First-principles data

- low quartz (silicon dioxide), tin-for-silicon substitution, charge -1, spin 1/2, about C1 symmetry, nucleus: O with 1 Si at 1.58 Å and 1 Sn at 1.98 Å, 1.98 Å from the atom with the most spin: r2SCAN on HSE06 geometries (remark: a lower, rearranged state exists; in a test radical the isotropic part was over 25% off the all-electron value) ¹⁷O A_iso -46.3 MHz, axial component of the ¹⁷O hyperfine tensor, (A∥ − A_iso)/2 -6.23 MHz
- monoclinic hafnium dioxide (P21/c), copper in an interstitial position, charge 0, spin 1/2, about C1 symmetry, nucleus: O with 4 Hf at 2.09 to 2.30 Å and 1 Cu at 2.20 Å, 2.2 Å from the atom with the most spin: r2SCAN on HSE06 geometries (remark: this charge is never the stable one; in a test radical the isotropic part was over 25% off the all-electron value) ¹⁷O A_iso -59.1 MHz, axial component of the ¹⁷O hyperfine tensor, (A∥ − A_iso)/2 -10.6 MHz